Calculated properties

At the DD-RSH-CAM level, sodium at the magnesium position (Na_Mg) in MgSe2Zn [P-4m2] (ordered phase of the alloy) shows a distance between Na and its nearest neighbor Se in the +2 charge state of 2.71 Å, a Na off-site displacement, q = +2 of 1.91 Å, a distance between Na and its nearest neighbor Se in the +1 charge state of 2.70 Å and a Na off-site displacement, q = +1 of 1.92 Å.